Q: What does rev-vdW-DF2 give for ZrAgGa2 (P4/mmm)?
A: The volume per atom is 17.5 Å³ per atom.

Task: estimate the hybrid DFT (HSE06) result for stannite Ag<sub>2</sub>ZnSnS<sub>4</sub>.
Answer: ΔE<sub>f</sub> -0.47 eV/atom

Q: What does hybrid DFT (HSE06) give for Nb<sub>2</sub>AsP (R3m) (remark: doubtful: it includes the strain energy of another functional's geometry)?
A: The ΔE<sub>f</sub> is -0.77 eV/atom.

Task: estimate the PET-OMAD-S (machine-learned potential) result for MgHgBeS<sub>3</sub> (Imm2) (-1.5% biaxial strain in the (001) plane).
Answer: volume per atom 19.9 Å³ per atom